First-principles data

Compound & Space group & System & Functional & Result & lab value \\
\hline
Ba1 Cu1 La1 Te3 & Cmcm & - & HSE06 & calculated E$_{gap}$ 1.41 eV & - \\
Be1 Cd4 Te5 & I$\bar{4}$ & - & a fit to the RPA's screening (on r²SCAN's bands) & screening parameter 1.15 Å⁻¹ & - \\
Ba3 Cu2 In1 O5 Sc1 Te2 & Cmmm & (061) surface plane & r2SCAN & surface formation energy 0.76 J m-2 & - \\
Na3Al2V3O12 & Ia-3d & - & r2SCAN & B$_0$ 109 GPa & - \\
As3 Cs5 O10 & P2$_1$2$_1$2$_1$ & - & r²SCAN+rVV10 & average volume per atom 20.9 Å³/atom & - \\
Al1 Li1 O2 & I4$_1$/amd & - & HSE06 & calculated direct band gap 8.37 eV; mass per unit volume 3.54 g/cc; E$_{hull}$ (compound itself excluded from the hull) 34 meV per atom & density 3.51 g/cm³ (δ) \\
C3 Hf5 N2 & R$\bar{3}$m & - & r2SCAN & mass per unit volume 13.08 g/cc; E$_{hull}$ (compound itself excluded from the hull) 9 meV per atom; cohesive energy E$_c$ 7.95 eV per atom; density of states at the Fermi level 0.18 per eV per atom & - \\
Te4 V1 & P4/mcc & - & r²SCAN+rVV10 & energy separation to the next conduction band at the CBM 0.66 eV; minimum VB1–VB2 splitting over states near the VBM 0.00 eV; lowest hole effective mass in any crystal direction 0.31 m_0; largest principal effective mass of holes 14.98 m_0; energy separation between the VBM and the opposite-spin valence band edge 0.00 eV; energy separation between the highest and second-highest valence bands at the VBM k-point 0.03 eV & - \\
MgBe2Cl6 & Fdd2 & - & r²SCAN+U, scaled to measurement & Mn²⁺ emission energy (r2SCAN+U) 1.96 eV & - \\
Cd2 Li3 O6 Sb1 & C2/m & - & r2SCAN & mass per unit volume 5.73 g/cc; E$_{hull}$ (compound itself excluded from the hull) 26 meV per atom; cohesive energy E$_c$ 3.95 eV per atom & - \\
Ge2 O12 S1 Se3 & R$\bar{3}$ & - & r²SCAN+rVV10 & modulus of rigidity 48 GPa; elastic modulus 117 GPa & - \\
Ag2 Ni1 O2 & R$\bar{3}$m & - & r²SCAN+U & total magnetic moment per atom 0.00 μ_B/atom & - \\